{"compound": "CHCH(CH)O adsorbed on the Ir(100) surface", "method": "RPBE//rev-vdW-DF2", "remark": "the same calculation in rev-vdW-DF2 missed its lab check", "ΔE_f (vs. CH₄(g), H₂O(g), H₂(g)) [eV]": 4.42}
{"compound": "β-ZrF₄(100) bearing one additional ZrF₄ unit", "system": "ligand transfer F* + AlCl(CH3)2 → Cl* + AlF(CH3)2, which hands Cl to the added Zr atom (originally bonded to 6 F), 1.54 nm² supercell", "method": "transition-state theory on rev-vdW-DF2//r²SCAN+rVV10", "remark": "r2SCAN+rVV10 missed its lab check on barriers; a higher saddle may lie on the way; a lower path may exist; the products lie above the transition state; the saddle may be that of another motion", "log10 of the unimolecular rate constant in s⁻¹ at 150 °C, adsorbed state to transition state": 8.6, "log10 of the unimolecular rate constant in s⁻¹ at 250 °C, adsorbed state to transition state": 9.5, "log10 of the unimolecular rate constant in s⁻¹ at 350 °C, adsorbed state to transition state": 10.0}
{"compound": "bixbyite yttrium oxide", "system": "substitutional Cu on the Y site, yttrium site having 6 oxygen neighbours, mean distance 2.28 Å, excess of spin-up over spin-down worth 1 μB at charge +1 and 2 μB at charge 0, charge +1 relaxed to a metastable form", "method": "DD-r²SCAN", "remark": "may be a broken-symmetry spin state; the host also self-traps holes; such values missed their lab check", "vertical photoluminescence energy for hole capture at charge 0 [eV]": 0.16, "vertical excitation energy from the VBM to the defect level, initial charge state +1 [eV]": 2.47}
{"compound": "hydrogen-terminated germanium (111) with one Ge-H bond per top-layer atom", "system": "etch step (*Ge)3GeH + MeOH(g) → (*Ge)3Ge(OCH3) + H2(g) (MeOH replacing H), cell area 1.25 nm²", "method": "HSE06-D3(BJ)//r²SCAN+rVV10", "remark": "not checked against measurements", "adsorption energy of the pre-reaction complex (negative if exothermic) [eV]": -0.21, "overall reaction energy (isolated reactants to isolated products) [eV]": -0.02, "relative energy of the adsorbed product state (separated reactants = 0) [eV]": -0.10, "desorption energy E_des of the volatile product [eV]": 0.08}
{"compound": "an O vacancy with added S near the interface of amorphous HfO2 on amorphous In2O3", "system": "6.5 Å into the amorphous In2O3 from interface 1", "method": "HSE06", "remark": "one site in one model; this method missed its lab check", "isotropic O-17 hyperfine coupling constant of the atom with the largest spin density, charge state +1 [MHz]": -76.7}
{"compound": "3C-silicon carbide", "space_group": "F-43m, no. 216", "system": "substitutional Pt on the Si site, 3C polytype, charge 0, spin 1, about Cs symmetry, nucleus: Pt with 4 C at 2.04 to 2.05 Å, part of the defect and with the most spin", "method": "DD-PBE0 on HSE06 geometries", "remark": "transition-metal guests' couplings missed their lab check; the ground state is unsure; the orbital term is left out, and may be large", "anisotropic ¹⁹⁵Pt hyperfine coupling constant b (A∥ = a + 2b) [MHz]": -80.6}
{"compound": "amorphous InGaZnO₄ cooled from the melt at 3 K/ps", "system": "O atom (bonded to 1 In, 1 Ga and 2 Zn; 3.72 Å from the defect) at interstitial H (charge +1; as a hydroxyl; nearest metals Ga at 2.4 Å, Zn at 2.5 Å, In at 2.6 Å, In at 3.1 Å and Zn at 3.1 Å)", "method": "r²SCAN", "remark": "such values missed their lab check; a learned potential made the glass", "¹⁷O NMR quadrupolar coupling parameter C_Q [MHz]": -2.01, "asymmetry parameter η of the electric field gradient tensor": 0.81}
{"compound": "Mo-doped rutile GeO₂ (P42/mnm) with 4.17% of the Ge sites substituted (1.5×10²¹ cm⁻³)", "system": "without spin-orbit coupling, periodic arrangement of neutral dopant atoms, undoped bulk r2SCAN cell dimensions", "method": "LAK on r²SCAN geometries", "remark": "not checked against measurements", "calculated energy gap of the pure host crystal [eV]": 2.870}